When an ultrathin sheet of CrSeI [Pmmn] (1L) is calculated with DFT (r2SCAN), the largest atomic spin magnetic moment is 3.152 μ_B.
We ran BLYP on a (0001)-oriented film of TaRu3 (~9 Å thick, outermost Ru replaced by Rh) and found that its calculated energy gap is 0.00 eV.
When GeAs2 [Pbam] is calculated with r2SCAN+D3(BJ)-ATM, the directional harmonic mean hole mass ⟨1/m_h*⟩⁻¹ is 0.430 m₀.
When CuCd2GaS4 [I-42m] is calculated with DFT (r2SCAN), the calculated energy gap is 0.98 eV.
When a neutral Br vacancy (site 2 of 2) in NaLiSn2Br6 [R3] (30-atom cell, from the pure elements) is calculated with DFT (r2SCAN) (remark: doubtful: it includes the strain energy of another functional's geometry), the formation energy is 2.90 eV.
We ran DFT (LDA) on the (110) surface of L10 FeNi [P4/mmm] (10.5 Å film) (remark: doubtful: it includes the strain energy of another functional's geometry) and found that its surface energy per unit area is 3.04 J/m².
When a neutral Se antisite on the W site (SeW) (next to 3 S and 3 Se) in W2SSe2Te [P3m1] (24-atom cell, μ_i = μ_i(pure element)) is calculated with rev-vdW-DF2, the formation energy is 4.69 eV.
When a neutral Y-on-Al antisite (5-fold site) in Y2PdAuAl4 [Amm2] (32-atom cell) is calculated with TPSS, the mean density of states in a window of roughly ±0.4 eV centred on E_F is 0.388 states/eV per atom.
We ran rev-vdW-DF2 on the PdPb2 (100) surface [I4/mcm] (6.9 Å thick film) (remark: doubtful: it includes the strain energy of another functional's geometry) and found that its surface energy per unit area is 0.60 J/m².
When Pd2Si5GeP4 [P1] is calculated with DFT (r2SCAN), the cell volume per atom is 17.5 Å3/atom.
When a Pd atom occupying an Ag lattice site (PdAg) in Au5AgGa2 [I4/mcm] (1-in-4 replacement) is calculated with hybrid DFT (HSE06), the ΔE_sub is -0.44 eV.
We ran rev-vdW-DF2 on the Rh2AgZn3 (010) surface [Cmmm] (19.0 Å thick film) and found that its mean density of states in a window of roughly ±0.2 eV centred on E_F is 0.258 states/eV per atom.